First-principles data

Crystal  Method  Eckart tunnelling correction κ for the highest-energy TS at 100 °C  Eckart tunnelling correction κ for the highest-energy TS at 200 °C  Eckart tunnelling correction κ for the highest-energy TS at 300 °C  Eckart tunnelling correction κ for the highest-energy TS at 400 °C
gas-phase reaction WCl₅ + CH₃CH₂OH → W(CH₃CH₂O)Cl₄ + HCl  ωB97M-V//ωB97X-D3(BJ)  1  1  1  1
gas-phase ligand-exchange reaction TaCl₅ + GeH₄ → TaHCl₄ + GeH₃Cl  ωB97M-V//ωB97X-D3(BJ)  1  1  1  1
reaction CpIn(g) + HCl(g) → InCl(g) + C5H6(g)  ωB97M-V//ωB97X-D3(BJ)  1.1  1  1  1
Hf(CH₃O)₃(HCHO) + OH abstraction channel of the gas-phase O + Hf(CH₃O)₄ reaction  ωB97M-V//ωB97X-D3(BJ)  1  1  1  1